{"formula": "Ga2FeMn", "sg": "P4/mmm", "xc": "r²SCAN", "largest atomic magnetic moment [Bohr magnetons]": 3.35, "volume magnetization μ0M [T]": 0.00, "abs((N_↑ − N_↓)/(N_↑ + N_↓)) at EF [%]": 0.00, "ferromagnetic stabilization energy relative to the lowest competing magnetic order [meV per magnetic atom]": -88}
{"formula": "MnLi2F5", "sg": "C2/c", "xc": "r2SCAN+U", "largest atomic magnetic moment [Bohr magnetons]": 3.29, "volume magnetization μ0M [T]": 0.00, "ferromagnetic stabilization energy relative to the lowest competing magnetic order [meV per magnetic atom]": -9}
{"formula": "MoCs2I6", "sg": "Fm-3m", "xc": "r2SCAN+rVV10", "largest atomic magnetic moment [Bohr magnetons]": 1.76, "volume magnetization μ0M [T]": 0.06, "abs((N_↑ − N_↓)/(N_↑ + N_↓)) at EF [%]": 99, "ferromagnetic stabilization energy relative to the lowest competing magnetic order [meV per magnetic atom]": 13}
{"formula": "hexagonal MnSrO3", "sg": "P63/mmc", "xc": "PBE0", "largest atomic magnetic moment [Bohr magnetons]": 2.53, "volume magnetization μ0M [T]": 0.00, "ferromagnetic stabilization energy relative to the lowest competing magnetic order [meV per magnetic atom]": -79, "observed": "MnSrO3 (cubic perovskite, Pm-3m): ordered moment = 2.6 μB (for Mn)"}
{"formula": "Sc2Co", "sg": "I4/mcm", "xc": "r²SCAN", "largest atomic magnetic moment [Bohr magnetons]": 0.89, "volume magnetization μ0M [T]": 0.00, "abs((N_↑ − N_↓)/(N_↑ + N_↓)) at EF [%]": 0.00}
{"formula": "ZnFe", "sg": "P4/nmm", "xc": "r²SCAN", "largest atomic magnetic moment [Bohr magnetons]": 2.75, "volume magnetization μ0M [T]": 0.00, "abs((N_↑ − N_↓)/(N_↑ + N_↓)) at EF [%]": 0.00, "ferromagnetic stabilization energy relative to the lowest competing magnetic order [meV per magnetic atom]": -54}
{"formula": "Y2MnCrO6", "sg": "P21/c", "xc": "r²SCAN", "largest atomic magnetic moment [Bohr magnetons]": 3.26, "volume magnetization μ0M [T]": 0.00, "ferromagnetic stabilization energy relative to the lowest competing magnetic order [meV per magnetic atom]": -14}
{"formula": "AlMn4V3", "sg": "Pmmm", "xc": "r²SCAN", "largest atomic magnetic moment [Bohr magnetons]": 3.00, "volume magnetization μ0M [T]": 0.44, "abs((N_↑ − N_↓)/(N_↑ + N_↓)) at EF [%]": 58}